Simulation summary

Formula, Space group, Theory, Hyperbolic window width [eV], Average interband ε₂ between 800 and 2500 nm
NiCu4Zn, C2/m, r2SCAN, 0.00, 21
Sr2Zn2Ga3, #12, r2SCAN, 0.00, 28
Zn12In, #139, r2SCAN, 0.00, 81
Ta4ZnAlC2, #187, r2SCAN, 0.00, 31